one O atom on suspended monolayer hexagonal BN with a 21.8° tilt boundary composed of pentagon and heptagon rings that has B–B bonds, the two faces of the relaxed defect are inequivalent, one labelled upper by HSE06-D3(BJ) on r²SCAN+rVV10 geometries (remark: r2SCAN+rVV10 missed the one such barrier measured; bonds of the sheet break open; partly strain, at r2SCAN+rVV10's lattice constant) => TS energy for crossing the sheet (free-atom reference) -4.60 eV, saddle-point energy for passage through the sheet, referenced to ½ O2 -1.92 eV, energy relative to an adatom on the pristine sheet, at the transition state for passing through -3.20 eV
bulk Ge (Fd-3m) containing Mg_Ge defects at a site fraction of 0.781% (3.4×10²⁰ cm⁻³), periodically repeated neutral dopants, lattice constants fixed at the undoped r2SCAN values, no SOC, L-point conduction band edge by LAK on r²SCAN geometries (remark: the same calculation in HSE06 missed its lab check) => computed energy gap change of the dopant-free host with an equal number of holes in a homogeneous neutralizing background 0.003 eV, increase in the optical gap ΔE_g,opt (undoped host, equal hole density in jellium) 0.581 eV, optical mass of the pristine host at the same hole density with compensating jellium 0.297 m0, unscreened plasma frequency ħω_p (undoped host, same hole density, compensating jellium) 1.78 eV